With PBEsol+DMFT at 600 K with a fixed double counting, we obtain for Ca2Mg7Tc(CN2)10 [P-3m1] (double counting: fixed, bands: pbesol, kelvin: 600) a magnetic ions' share of the states at the poorer edge of the gap by DMFT, taken as 0 if there is no gap or a wide band sets it of 0.00 %. Calculations on α-BeSO<sub>4</sub> with r2SCAN+rVV10 yield a bulk modulus of 39 GPa.